Ru(0001) fully covered with fcc-site H, C atom (in C9H24NO3Si, which has no bond to the surface; bonded to 2 H and 2 C) of reacted (3-aminopropyl)triethoxysilane (turned into C9H24NO3Si (with H from the slab, with no bond to the surface)), coverage 0.63 per nm² by r2SCAN ΔSCF on r2SCAN+rVV10 geometries (remark: not checked against measurements; other products may be lower; the hole is probably overscreened in this small cell) → core-level C 1s binding-energy shift (relative to C bonded to 2 H and 2 C in gaseous APTES, after adding the adsorbate-free surface's work function) 0.94 eV, final-state (screening) part of the C 1s shift (relative to C bonded to 2 H and 2 C in gaseous APTES, after adding the adsorbate-free surface's work function) -1.29 eV
dehydrated a-SiO2 surface carrying free OH groups (1.4 per nm²) alongside strained, exposed Si atoms, C atom (bonded to 3 H and C; 0.4 Å above the adsorbate-free surface's top heavy atom) of intact adsorbed SiMe3(NEt2), coverage 0.69 per nm² by PBEsol ΔSCF on r2SCAN+rVV10 geometries (remark: not checked against measurements; one small patch, and a learned potential made the glass; the surface is metastable, as it has a lower form) → core-level C 1s binding-energy shift (relative to C bonded to 3 H and C in gaseous SiMe3(NEt2)) 0.21 eV